Calculated properties

The ligand transfer F* + HI → I* + HF, which hands I to a top In atom (originally bonded to 3 O and 3 F) on fluorinated bixbyite In2O3(111), F areal density 3.4 × 10¹⁴ cm⁻² (1.78 nm² surface cell) was studied in transition-state theory on RPBE//r2SCAN+rVV10 (remark: r2SCAN+rVV10 missed its lab check on barriers), where its log10(rate/s⁻¹) per free site, from the gas at 1 Torr and 150 °C equals -7.7, its log10(rate/s⁻¹) per free site, from the gas at 1 Torr and 250 °C equals -5.8 and its log10(rate/s⁻¹) per free site, from the gas at 1 Torr and 350 °C equals -4.4.
An In atom (bonded to 5 O at 2.09 to 2.16 Å) in amorphous In-Ga-Zn oxide (In:Ga:Zn = 1:1:2) (defect-free, quenched sample 4) was studied in HSE06 on r2SCAN geometries (remark: such values missed their lab check, which had only other elements; a learned potential made the glass), where its ¹¹⁵In nuclear quadrupole coupling constant (C_Q) equals 313 MHz.
Within transition-state theory on rev-vdW-DF2//r2SCAN+rVV10, the reaction O-H* + MoO2Cl2 → O-MoO2Cl* + HCl on hydroxylated monoclinic HfO2(-111) surface with 2.3 terminal and 2.3 bridging OH groups per nm² (1.31 nm² surface unit cell, gas-phase pressure of 10 Pa) (remark: this method missed its lab check on sticking probabilities; a lower path may exist; with estimated vibrations) is found to have a log10(net TOF / s⁻¹) at 150 °C, without competing reactions of 4.3, a log10(net TOF / s⁻¹) at 250 °C, without competing reactions of 4.2, a log10(net TOF / s⁻¹) at 350 °C, without competing reactions of 4.2 and a log10(net TOF / s⁻¹) at 450 °C, without competing reactions of 4.1.
The vacancy–Al complex (V(Zn)–Al(Zn)) in InGaZnO4 in No. 10 (Ga and Zn ordered in rows, charge 0, spin 1/2, about C1 symmetry, nucleus: O with 3 In at 2.10 Å, 3.1 Å from the atom with the most spin) was studied in r2SCAN on HSE06 geometries (remark: this charge is never the stable one; in a test radical the isotropic part was over 25% off the all-electron value), where its a_iso(¹⁷O) equals -14.1 MHz and its anisotropic ¹⁷O hyperfine coupling constant b (A∥ = a + 2b) equals -11.3 MHz.
The band of the torsion of OH bonded to Si (2 modes per cell) at the reacting site before the step Hf-O-H* + SiCl4 → Hf-O-SiCl3* + HCl (earlier: HfCl4 binds at O-H and loses Cl as HCl, then H2O replaces the grafted group's Cl with OH, releasing HCl (three times)) on SiO2(101) (α-cristobalite, 4.9 single silanols/nm²) (cell area 1.6 nm²) was studied in r2SCAN+rVV10, where its portion of the band attributable to the stated motion equals 53 %.
a single Cu adatom at an A step (with a square microfacet), with Si in every second site of its edge, of Cu(111) was studied in transition-state theory on PBEsol with r2SCAN+rVV10's prefactor (remark: the same calculation in r2SCAN+rVV10 missed its lab check on barriers; the added element's arrangement is assumed; only a scale, as the barrier is under 3 kT), where its adatom jump rate per path on the terrace at 100 °C equals 1.2e+11 s⁻¹, its adatom jump rate per path on the terrace at 250 °C equals 2.7e+11 s⁻¹ and its adatom jump rate per path on the terrace at 400 °C equals 4.2e+11 s⁻¹.
Within optB88-vdW//rev-vdW-DF2, Si-terminated PtSi(011) slab (axes b < a < c) carrying adsorbed HCN (remark: the same calculation in rev-vdW-DF2 missed its lab check) is found to have a ΔE_ads (negative for stable adsorption) of -1.15 eV and a formation energy w.r.t. CH4(g) + NH3(g) + H2(g) of 1.95 eV.
A Si atom (in C3H9Si; bonded to 3 C, and to Ge of the surface) of the adsorbed product of the step Ge-H* + SiMe3(NMe2) → Ge-SiMe3* + HNMe2 on Ge(100)-(2×1) with the dangling bond of every dimer atom saturated by one H (at a coverage of 0.78/nm²) was studied in r2SCAN ΔSCF on r2SCAN+rVV10 geometries (remark: its lab check passed, but had no case like this; the product may have lower forms), where its Si 2p3/2 BE (vs. E_vac of the adsorbate-free surface, one-point calibration to experiment) equals 104.51 eV.
Within a collision-limit estimate on ωB97M-V//PBE0-D3(BJ) with Lindemann falloff, the gas-phase reaction RuH2(PF3)4 → Ru(PF3)4 + H2 (remark: not checked against measurements) is found to have a common logarithm of an upper bound to k in s⁻¹ at 300 °C, N2 bath gas at 100 Pa of 1.4.
The reaction S-H* + MoO2Cl2 → S-MoO2Cl* + HCl (first ligand exchange) on zinc-blende ZnS(110), with one H2S for each top Zn, a third of them split into SH and H (1.22 nm² cell) was studied in transition-state theory on ωB97M-V//r2SCAN+rVV10 (remark: r2SCAN+rVV10 missed its lab check on barriers; the reference surface relaxed to a lower form), where its log10 of the surface reaction rate constant in s⁻¹, starting from the adsorbed state, at 300 °C equals 5.4 and its log10 of the surface reaction rate constant in s⁻¹, starting from the adsorbed state, at 400 °C equals 6.5.
Within rev-vdW-DF2//r2SCAN+rVV10, the reaction Si-H* + Hf(MeCp)2Me2 → Si-Me* + HfH(MeCp)2Me (Hf(MeCp)2Me2 = dimethylbis(methylcyclopentadienyl)hafnium) on Si(100)-(2×1) with two H per dimer, one on each dimer atom (1.18 nm² supercell) (remark: not checked against measurements) is found to have an E(adsorbed products) − E(separated reactants) of -0.65 eV, an energy of the separated products relative to the separated reactants of -0.18 eV and an energy cost of desorbing the volatile by-product of 0.47 eV.
Within ωB97X-D3(BJ), the gas-phase abstraction Ru(Me-amd)2(CO)2 + H → Ru(CH3NC(CH2)NCH3)(Me-amd)(CO)2 + H2 (Me-amd: N,N'-dimethylacetamidinate) is found to have an entropy change of the reaction at 298 K and 1 bar of 9.4 J/(mol K) and a ZPE correction to ΔH_rxn of -9.1 kJ mol⁻¹.
The crystal surface cut parallel to the (1 1 -2 11) plane of Ru in No. 194 (unreconstructed (0001) vicinal) was studied in DFT-PBEsol (remark: not checked against measurements), where its surface formation energy equals 3.46 J/m^2.
antipolar o-HfO2 (Pbca) with 18.8% Sm cation substitution compensated by 4.69% vacancies on the O sublattice (no applied stress, one SQS realization with cell contents Hf26Sm6O61) was studied in HSE06 on r2SCAN+rVV10 geometries (remark: not checked against measurements; the polar phase is strongly distorted; a more distorted form of the stress-free antipolar phase is lower), where its total energy difference with respect to the polar Pca2_1 polymorph equals 8.3 meV per formula unit.
a free-standing (0001) film of 2 cation layers cut from hexagonal (P-3m1) La2O3 (indexed on a 3.9 × 3.9 × 6.1 Å cell, bare) was studied in r2SCAN+rVV10 (remark: this method missed its lab check), where its cation layer 1–2 spacing change vs. bulk (layer 1 at surface, avg. of both sides) equals 0.1 %.
Within rev-vdW-DF2 with HSE06 band edges, a Si interstitial defect (Si(i)) in rutile SnO2 (each chemical potential set to the energy per atom of the pure element) (remark: a lower state may be missing; an unsure finite-size correction; not checked against measurements) is found to have a midgap formation energy of -4.00 eV and a favored charge state for the Fermi level at the gap center of 4 e.
An In atom (bonded to 6 O; 3.92 Å from the defect) at an O vacancy (charge 0; the missing O was bonded to 2 In, 1 Ga and 1 Zn; nearest metals Zn at 1.4 Å, In at 2.3 Å, In at 2.4 Å, Ga at 2.4 Å and Zn at 3.5 Å) in amorphous In-Ga-Zn oxide (In:Ga:Zn = 2:1:1) was studied in LAK on r2SCAN geometries (remark: such values missed their lab check, which had only other elements; a learned potential made the glass; it may ionize in a larger cell), where its ¹¹⁵In nuclear quadrupole coupling constant (C_Q) equals 343 MHz.
Within RPBE//rev-vdW-DF2, cleavage of oxygen from surface-bound HCHO, with CH2 and O both staying adsorbed, on CoSi2(111) terminated by silicon (remark: not checked against measurements) is found to have a ΔE_rxn (species adsorbed separately) of -0.48 eV.
The reaction B-O + NH3 → B-NH2 + H-O of one molecule with one B-O bond in boron-doped amorphous silica (4 B per 15 Si, Si30B8O72 supercell) (typical-bond average, N = 3) was studied in rev-vdW-DF2 on r2SCAN+rVV10 geometries (remark: barely checked against measurements; the glass is a bond-switching model; probably about 0.2 eV too low, to judge by coupled cluster on molecules; at some sites it includes the molecule's move from another atom, where it may react more easily), where its activation energy relative to the molecule's lowest-energy state next to the bond equals 1.66 eV.
Tin impurity atoms dissolved in NiSi in No. 62 (element-rich limits at μi = μi(pure element) or where a vacancy formation energy reaches zero, other compounds neglected) was studied in PBEsol on r2SCAN geometries (remark: the same calculation in r2SCAN missed its lab check; this route is in doubt), where its activation energy for Si-vacancy-mediated diffusion at equilibrium under Ni-rich conditions, referenced to the most stable site equals 2.16 eV and its equilibrium activation energy for diffusion by the Si vacancy mechanism, relative to its most stable site (Si-rich limit) equals 3.34 eV.
Within HSE06 on r2SCAN geometries, a hydroxyl's H at interstitial H (charge +1) in amorphous Ga2O3 (a-Ga2O3) (remark: such values missed their lab check, which had only other elements; a learned potential made the glass; some sites include a lasting rearrangement of the glass) is found to have a ²H quadrupole coupling e²qQ/h (C_Q), average magnitude over 16 sites of 0.242 MHz, a lowest absolute value of C_Q(²H) across 16 sites of 0.173 MHz, a maximum magnitude of the ²H quadrupolar coupling constant C_Q over 16 sites of 0.293 MHz and a ²H C_Q magnitude std. dev. (1σ, 16 sites) of 0.045 MHz.
Within r2SCAN+rVV10, EtSH adsorbed on Si0.5Ge0.5(100)-(2×1), with one Cl on each dimer atom (undissociated, 0.82 molecules/nm²) (remark: one random arrangement of the alloy) is found to have an E_def(surface) of 0.00 eV, an adsorbate deformation energy of 0.03 eV, an interaction energy of adsorbate and substrate frozen in their adsorbed geometries of -0.28 eV and a nonlocal dispersion contribution to the adsorption energy of -0.17 eV.
an isolated neutral Zn–Kr atom pair (spin-polarized (unrestricted), lowest state found) was studied in scalar-relativistic r2SCAN, where its Nα − Nβ at R = 2 Å equals 0.00, its Nα − Nβ at R = 2.2 Å equals 0.00, its Nα − Nβ at R = 2.4 Å equals 0.00, its Nα − Nβ at R = 2.6 Å equals 0.00, its Nα − Nβ at R = 2.8 Å equals 0.00 and its Nα − Nβ at R = 3 Å equals 0.00.
Within HSE06//r2SCAN+rVV10, F-substituted anatase TiO2(101), with 7.8 O/nm² of the initially bare surface replaced by 2 F per O (1.16 nm² surface cell) (remark: a rebuilt layer, which a real surface needn't reach) is found to have a ΔE_vac vs. the unmodified surface (referenced to the potential deep in the slab) of 1.98 eV.